{"formula": "W₃In", "sg": "Fm3̄m", "xc": "rSCAN", "remark": "doubtful: it includes the strain energy of another functional's geometry", "enthalpy of mixing ΔH_mix with respect to pure Im3̄m tungsten and Im3̄m indium [meV/atom]": 550.3}